Calculated properties

interstitial Bi impurity in hydrogenated silicon nitride dielectric (amorphous SiN:H, [H] = 20 at.%), for q = +2, averaged over cells with only the lowest-energy site of each counted; DFT-r2SCAN (remark: the glass is a bond-switching model; the guest binds to a flaw of the glass in some cells); Bader charge of Bi 1.23 e; net spin moment 1 μB
W2C (#162), Bi diffusion via vacancies, on the W sublattice, in a pair with one W vacancy; DFT-r2SCAN; Bader charge of Bi (in the lowest state) 0.23 e; magnetic moment of Bi (in the lowest state) 0 μB; relaxation volume (in the lowest state) 3.3 Å³; shortest Bi-C distance (in the lowest state) 2.66 Å; shortest Bi-W distance (in the lowest state) 2.72 Å
Co (#194), cleavage along a (0001) plane doped with Bi at Co sites, bismuth sheet concentration 4.78/nm², equivalent to 1 in every 4 primitive planar cells, neutral supercell, split at an interlayer distance of 1.98 Å and then relaxed, Bi on the exposed face; DFT-PBEsol; Bader charge of Bi 0.17 e; shortest Bi-Co distance 2.725 Å; height of Bi above the outermost host atom 1.18 Å; magnetic moment of Bi 0.03 μB
NbN (#187), Bi diffusion via vacancies, on the N sublattice, in a pair with one N vacancy; DFT-r2SCAN; Bader charge of Bi (in the lowest state) -0.69 e; magnetic moment of Bi (in the lowest state) 0 μB; relaxation volume (in the lowest state) 25.1 Å³; shortest Bi-Nb distance (in the lowest state) 2.49 Å; shortest Bi-N distance (in the lowest state) 3.02 Å
single interstitial Bi atom in a-W36Si14N50, relaxation started from the biggest holes in the network, averaged over sites; DFT-r2SCAN (remark: a learned potential made the glass); Bader charge of Bi (at rest) 0.67 e; Bader volume of Bi (at rest) 23.9 Å³; magnetic moment of Bi (at rest) 0 μB; distance from Bi to its nearest atom (at rest) 2.38 Å